Formula; Space group; System; Method; Remark; ω_max(Γ) [cm-1]
CaCrMnP2 (calcium chromium manganese phosphide); I-4m2; biaxially strained by +3% in the (100) plane; r2SCAN meta-GGA; "doubtful; without LO-TO splitting"; 375
Cd4SSe2Te; P-4m2; -; DFT (PBEsol); without LO-TO splitting; 248
tau-MnAl; P4/mmm; -; rev-vdW-DF2; without LO-TO splitting; 337
Au3Cu; Pm-3m; +2.4% shear strain between [110] and [001]; HISS; without LO-TO splitting; 160